{"formula": "Cr3O12W", "sg": "#6", "case": "biaxial ε∥ = +2.4%, (001) plane", "xc": "vdW-DF", "computed energy band gap [eV]": 1.1}